[harmonic transition-state theory on r2SCAN+rVV10//rev-vdW-DF2] CH2CCHC(CH2)OH_ad → CH2CCHC(CH2)O_ad + H_ad on the (010) facet of ScSi terminated by both Sc and Si (axis lengths c < a < b) (remark: the same calculation in rev-vdW-DF2 missed its lab check on barriers): log10 of the forward rate constant in s⁻¹ at 200 °C = 9.5, log10 of the forward rate constant in s⁻¹ at 300 °C = 10.1, log10 of the forward rate constant in s⁻¹ at 400 °C = 10.5, log10 kb (s⁻¹ per site, unit coverages) at 300 °C = -1.1, log10 of the reactive uptake coefficient per gas-surface collision at T = 300 °C = 0.0
[ωB97X-D3(BJ)] gaseous CFClBr⁺, singlet, cation of: bromochlorofluoromethyl radical: vibrational zero-point energy = 0.269 eV
[hybrid DFT (HSE06)] B1 magnesium oxide, C_O, global-minimum configuration found for each charge state (remark: not checked against measurements): transition level ε(0/1-) measured from the VBM = 3.73 eV, pressure coefficient of ε(0/-1) − EV = 18 meV/GPa, rate of change with pressure of EC − ET for the (0/-1) level = 46 meV/GPa
[rev-vdW-DF2//r2SCAN+rVV10] AlN(10-10), with one NH2 on each top Al and one H on each top N, after adsorbing 8.6 HF per nm², removal of one surface atom as NH3(g), in-plane supercell area: 0.93 nm2 (remark: not checked against measurements; a rebuilt layer, which a real surface needn't reach; an upper bound): lowest removal energy found among the sites, with any ligands supplied by the surface = 0.99 eV
[DFT (r2SCAN)] H_i defect in amorphous In-Ga oxide, cation ratio In:Ga = 1:1, sample #3 (180 atoms), Fermi level at the CBM, relative to ½H2 (remark: a learned potential made the glass; not checked against measurements; includes a lasting rearrangement of the glass): formation energy at the energetically preferred site for a hydroxyl beside a pair of trapped electrons, net charge -1 = 0.34 eV
[RPBE on rescaled r2SCAN geometries] TaP (tantalum phosphide) in #109, freestanding 0.49-nm-diameter nanowire oriented along the [100] direction, 4 atoms/cell, cell formula Ta2P2: smeared DOS at EF (Fermi level inside the gap) = 0.143 states/(eV atom)
[transition-state theory on rev-vdW-DF2//r2SCAN+rVV10] bare W(110), reaction Hf(NMe2)4 → Hf(NMe2)3* + NMe2* (Hf(NMe2)4 = tetrakis(dimethylamido)hafnium) at a full inhibitor layer of butylamine (bound by BuNH2 → C4H10N* + ½ H2; 6.1 per nm²), 1.48 nm² cell, gas at 10 Pa (remark: not checked against measurements; a surface atom is drawn up, over an unknown barrier; from a constrained structure, not a true saddle; the final products' energy is unknown; with estimated vibrations): log10 of the net turnover frequency in s⁻¹ at 150 °C, neglecting competing reactions = -117.6, log10 of the net turnover frequency in s⁻¹ at 250 °C, neglecting competing reactions = -96.5, log10 of the net turnover frequency in s⁻¹ at 350 °C, neglecting competing reactions = -82.1
[B3LYP-D4/C-PCM] SiH(SiH3)2-H in aqueous solution, before the bond indicated by the dash is attacked: d(Si–H) for the bond to the leaving group = 1.489 Å
[transition-state theory on PBE0-D3(BJ)] gas-phase reaction TiCl3(OEt) → TiCl3(OH) + C2H4 (remark: not checked against measurements): log10 k_uni (s⁻¹) in the high-pressure limit at 200 °C = -12.5, log10 k_uni (s⁻¹) in the high-pressure limit at 300 °C = -7.9, log10 k_uni (s⁻¹) in the high-pressure limit at 400 °C = -4.6
[r2SCAN on r2SCAN+rVV10 geometries] bare C54-TiSi2(001), Cl atom (bonded to Si; Cl-Si 2.09 Å) of intact adsorbed Si2Cl6, coverage 0.64 per nm² (remark: the thin slab distorts; the surface is metastable, as it has a lower form; partly dissociated, with a bond stretched by over 18%; at best metastable, as a reacted form is lower; a bond of the surface opens): ground-state q_Bader(Cl) = -0.74 e, net Bader charge of the core-ionized chlorine atom, core-hole charge included = -0.07 e, adsorbate Bader electron gain in the core-hole state (overstates charge transfer) = 0.71
[transition-state theory on r2SCAN+rVV10] Si40C44H60 model of a-SiC:H at 42 at% H, reaction Si-CH3 + HF → Si-F + CH4 of one molecule with one Si-CH3 bond, at one representative 1.88 Å Si–C bond, attacked Si coordinated by 1 H and 3 C, leaving C by 3 H and 1 Si at 109°, 111° and 115° to that bond (remark: not checked against measurements; the glass is a bond-switching model; may be several orders of magnitude too high; no tunnelling or back reaction): base-10 logarithm of the unimolecular rate constant in s⁻¹ for reaction of the pre-reactive complex at 25 °C = -8.6, log10 of the reaction rate per bond in s⁻¹ at 25 °C, in equilibrium with the gas at 1 bar = -18.6
[ωB97M-V//ωB97X-D3(BJ)] gas-phase abstraction from SiH3N(CH3)2 by NH2 to form SiH2N(CH3)2 and NH3 (remark: this method missed its lab check on activation energies): enthalpy barrier at 298 K with respect to the free reactants on the doublet potential energy surface = 13.6 kJ/mol
[r2SCAN on r2SCAN+rVV10 geometries] isolated TiO2(101) slab of 4 cation layers cleaved from bulk anatase (I41/amd), in-plane lattice: relaxed, reference area: as cut, surfaces: bare (remark: not checked against measurements): specific surface energy (mean of both faces) = 0.66 J m-2, magnitude of the vacuum potential step across the slab = 0.00 eV
[PBEsol (partly with r2SCAN force constants) + T-matrix and Boltzmann transport] rutile tin dioxide, Li_Sn, defect charge -3, conc. 1E20 cm-3, w/o free-carrier scattering, directional avg. (remark: the same calculation in r2SCAN missed its lab check on dopants that give free carriers; the defect's scattering is probably a little low): κL (300 K, defect IFC perturbation only) = 22.2 W/m·K
[DFT (r2SCAN)] Σ17 (530)[001] symmetric tilt boundary in bcc molybdenum containing zinc impurities, dopant on Mo site, 1.15 dopant atoms/nm²: shortest Zn–Mo interatomic distance = 2.50 Å, Bader charge qB of the Zn impurity = -0.35 e, normal expansion relative to the clean grain boundary = -0.02 Å
[optB88-vdW//rev-vdW-DF2] reaction SiCH3* → CH3* + Si* on Si-terminated IrSi(011) (axes b < a < c) (remark: not checked against measurements): surface reaction energy ΔE, each adsorbate in its own cell = -0.09 eV
[r2SCAN+rVV10] a vacancy of O in free-standing monolayer BiOCl: equilibrium charge state at midgap = 2 e
[HSE06//r2SCAN+rVV10] (0001) face of α-quartz SiO2 with 9.7 geminal silanols per nm², after 6.3 OH per nm² were substituted by F, in-plane supercell area: 1.44 nm2: VBM position of the slab on the absolute vacuum scale = -9.80 eV, conduction band edge position of the slab vs. vacuum = -2.10 eV
[r2SCAN+rVV10//rev-vdW-DF2] H atom transfer from adsorbed CH2NH2 to the Si-terminated (112) surface of tetragonal MoSi2, leaving CHNH2* (remark: not checked against measurements; the surface itself rearranges): surface reaction energy ΔE, each adsorbate in its own cell = 0.30 eV
[HSE06 on r2SCAN+rVV10 geometries] free-standing (100) slab of monoclinic (P21/c) Hf0.5Zr0.5O2 with 6 cation layers, alternating Hf/Zr layers, coverage of 1 H2O per 27 Å² surface cell on each side (remark: the same calculation in r2SCAN+rVV10 missed its lab check): specific surface energy (mean of both faces, relative to the crystal and free H2O at 0 K) = 0.73 J m-2, reaction energy per H2O taken up by the bare film (negative if exothermic) = -1.684 eV
[r2SCAN+rVV10] (2×1)-reconstructed Ge(100) surface with each dimer atom capped by a single H, band of the antisymmetric C-H stretch of CH3 bonded to N (2 modes per cell) at the reacting site after the step Ge-H* + SiMe3(NMe2) → Ge-NMe2* + SiHMe3, slab model with a cell area of 1.3 nm² (remark: the product may have lower forms): intensity-weighted band centre (harmonic) = 3065 cm-1, Morse-corrected vibrational frequency = 2934 cm-1, harmonic frequency with H replaced by D = 2270 cm-1
[DFT (r2SCAN)] amorphous InGaZnO4 of low density (5.24 g/cm³), O atom (bonded to 1 In, 1 Ga and 1 Zn; 2.11 Å from the defect) at an O vacancy (charge +2; the missing O was bonded to 2 In, 1 Ga and 1 Zn; nearest metals Zn at 1.9 Å, Ga at 2.0 Å, In at 2.3 Å, In at 3.1 Å and In at 3.6 Å) (remark: not checked against measurements; a learned potential made the glass; includes a lasting rearrangement of the glass; without the cell's charged background, about 0.2 eV higher per unit of positive charge; with the core hole its sign may differ): initial-state O 1s core-level binding energy shift relative to the O average in the defect-free film = -0.15 eV, initial-state ΔBE(O 1s) vs. the same atom without the defect = 0.02 eV
[DFT-PBEsol] As in place of Si at the Σ3 (111)[1-10] symmetric tilt boundary of CaF2-structure NiSi2, A = 0.88 nm² per solute (remark: not checked against measurements): E_seg,min (from a substitutional site in bulk NiSi2, negative if bound) = -0.93 eV
[CCSD(T)//PBE0-D3(BJ)] gas-phase reaction Si(CH3)3(OC(CH3)(CHC(CH3)(O))) → Si(CH3)(OC(CH3)(CHC(CH3)(O))) + C2H6 (remark: not checked against measurements): molar reaction enthalpy at 298 K = 144.2 kJ/mol